{"compound": "Hf4Al2CN", "space_group": "P-3m1, trigonal", "system": "Al_i×, 32-atom supercell, referenced to the pure elements", "method": "DFT (PBE)", "remark": "doubtful: it includes the strain energy of another functional's geometry", "formation energy [eV]": 0.6}
{"compound": "TiNbO4", "space_group": "Pmma, orthorhombic", "system": "V_Ti×, 24-atom supercell, referenced to the pure elements", "method": "PET-OMat-S (machine-learned potential)", "formation energy [eV]": 3.8}
{"compound": "α-Pt2Si", "system": "Si_Pt×, Si-rich limit, 24-atom supercell", "method": "revTPSS", "remark": "doubtful: it includes the strain energy of another functional's geometry", "formation energy [eV]": 1.1}
{"compound": "GeSi2N4", "space_group": "P2_1/m, monoclinic", "system": "V_N× (site 1 of 4), 28-atom supercell, referenced to the pure elements", "method": "DFT (PBE)", "remark": "doubtful: it includes the strain energy of another functional's geometry", "formation energy [eV]": 4.1}
{"compound": "vacancy-ordered double perovskite Rb2WCl6", "system": "V_Rb×, 36-atom supercell, referenced to the pure elements", "method": "r2SCAN+SOC", "remark": "doubtful: it includes the strain energy of another functional's geometry", "formation energy [eV]": 3.2}
{"compound": "InSb", "space_group": "P3m1, trigonal", "system": "In_Sb×, Sb-rich limit, 36-atom supercell", "method": "MACE-MPA-0 (machine-learned potential)", "formation energy [eV]": 1.1}
{"compound": "Ge3Si3N8", "space_group": "C2, monoclinic", "system": "V_N× (site 4 of 4), 28-atom supercell, referenced to the pure elements", "method": "r2SCAN meta-GGA", "remark": "doubtful", "formation energy [eV]": 4.7}
{"compound": "TiSiC2", "space_group": "P3m1, trigonal", "system": "C_Si× (site 2 of 4), 48-atom supercell, referenced to the pure elements", "method": "DFT-LDA", "remark": "doubtful: it includes the strain energy of another functional's geometry", "formation energy [eV]": 4.5}
{"compound": "Ga5AlP6", "space_group": "Pm, monoclinic", "system": "V_Ga× (site 5 of 5), 24-atom supercell, referenced to the pure elements", "method": "DFT (PBEsol)", "formation energy [eV]": 4.1}
{"compound": "HfZr3C4", "space_group": "P4/mmm, tetragonal", "system": "V_C× (next to 6 Zr), 32-atom supercell, referenced to the pure elements", "method": "DFT (PBEsol)", "formation energy [eV]": 1.2}
{"compound": "InGaAs2", "space_group": "P3m1", "system": "neutral Ga-on-As antisite (next to 1 Ga and 3 In), 32-atom cell, from the pure elements", "method": "MACE-MPA-0+D3(BJ) (machine-learned potential)", "formation energy [eV]": 1.2}
{"compound": "MgZn4O5", "space_group": "I-4, tetragonal", "system": "O_i×, 30-atom supercell, referenced to the pure elements", "method": "DFT (PBE)", "remark": "doubtful: it includes the strain energy of another functional's geometry", "formation energy [eV]": 1.7}
{"compound": "HgZnS2", "space_group": "P63mc", "system": "neutral Cu interstitial, 32-atom cell, from the pure elements", "method": "SevenNet-0 (machine-learned potential)", "formation energy [eV]": 0.8}
{"compound": "CdHgSe2", "space_group": "R3m, rhombohedral", "system": "Cd_Hg×, 28-atom supercell, referenced to the pure elements", "method": "WC", "remark": "doubtful: it includes the strain energy of another functional's geometry", "formation energy [eV]": -0.5}
{"compound": "Ru3Rh", "space_group": "P-6m2, hexagonal", "system": "V_Rh×, Ru-rich limit, 36-atom supercell", "method": "r2SCAN meta-GGA", "formation energy [eV]": 2.4}
{"compound": "CaMgSi", "space_group": "Pnma, orthorhombic", "system": "V_Si×, 24-atom supercell, referenced to the pure elements", "method": "DFT-LDA", "remark": "doubtful: it includes the strain energy of another functional's geometry", "formation energy [eV]": 2.2}
{"compound": "A15 Mo3Si", "space_group": "Pm-3n, cubic", "system": "V_Mo×, Si-rich limit, 32-atom supercell", "method": "DFT-LDA", "formation energy [eV]": 2.0}
{"compound": "cubic perovskite KMgH3", "system": "V_H×, 40-atom supercell, referenced to the pure elements", "method": "DFT (PBEsol)", "formation energy [eV]": 1.4}
{"compound": "InGa2AlSb4", "space_group": "Pmm2, orthorhombic", "system": "V_Ga× (site 2 of 2), -1.6% equibiaxial strain parallel to (001) ({001} of the underlying tetragonal lattice), 32-atom simulation cell, pure elements as reservoirs", "method": "DFT (PBEsol)", "formation energy [eV]": 1.8}
{"compound": "Cu2O", "space_group": "Pn-3m", "system": "neutral Cu vacancy, 24-atom cell, Cu-rich", "method": "DFT (PBEsol)", "formation energy [eV]": 0.4}
{"compound": "LiGaS2", "space_group": "Pna21", "system": "neutral Li-on-S antisite (site 1 of 2), 32-atom cell, from the pure elements", "method": "r2SCAN meta-GGA", "formation energy [eV]": 2.5}
{"compound": "Ba2ZrTiO6", "space_group": "P4mm, tetragonal", "system": "V_O× (next to 2 Zr), 40-atom supercell, referenced to the pure elements", "method": "r2SCAN+D3(BJ)-ATM", "formation energy [eV]": 7.1}
{"compound": "InGaAl2O6", "space_group": "R3, rhombohedral", "system": "Li_i×, 40-atom supercell, referenced to the pure elements", "method": "DFT-LDA", "remark": "doubtful: it includes the strain energy of another functional's geometry", "formation energy [eV]": 0.4}
{"compound": "SnGe3Te4", "space_group": "Cm", "system": "neutral Te vacancy (site 2 of 3), 24-atom cell, from the pure elements", "method": "PET-MAD-S 1.6 (machine-learned potential)", "formation energy [eV]": 1.6}
{"compound": "Ba2SrP2O8", "space_group": "R-3m", "system": "neutral He interstitial, 26-atom cell, from the pure elements", "method": "DFT (PBEsol)", "formation energy [eV]": 1.1}
{"compound": "calcite-type GaBO3", "space_group": "R-3c, rhombohedral", "system": "B_Ga×, 40-atom supercell, referenced to the pure elements", "method": "r2SCAN meta-GGA", "formation energy [eV]": 1.8}
{"compound": "Cd2SeTe", "space_group": "R3m", "system": "neutral Te vacancy (site 2 of 2), 32-atom cell, from the pure elements", "method": "DFT (PBE)", "formation energy [eV]": 2.3}
{"compound": "GeSi3", "space_group": "R3m, rhombohedral", "system": "Si_Ge×, Si-rich limit, 28-atom supercell", "method": "DFT (PBE)", "formation energy [eV]": 0.0}
{"compound": "2H-BaCoO3", "space_group": "P6_3/mmc, hexagonal", "system": "V_O×, 30-atom supercell, referenced to the pure elements", "method": "DFT (PBEsol)", "formation energy [eV]": 2.3}
{"compound": "MgZnO2", "space_group": "P3m1, trigonal", "system": "V_O× (site 6 of 6), 36-atom supercell, referenced to the pure elements", "method": "vdW-DF", "remark": "doubtful: it includes the strain energy of another functional's geometry", "formation energy [eV]": 4.9}
{"compound": "dhcp Al", "space_group": "P6_3/mmc, hexagonal", "system": "H_i×, 48-atom supercell, referenced to the pure elements", "method": "DFT (PBEsol)", "remark": "doubtful: it includes the strain energy of another functional's geometry", "formation energy [eV]": 0.6}
{"compound": "GeSiCSn", "space_group": "R3m, rhombohedral", "system": "V_Si×, 28-atom supercell, referenced to the pure elements", "method": "PET-OMat-S (machine-learned potential)", "formation energy [eV]": 2.4}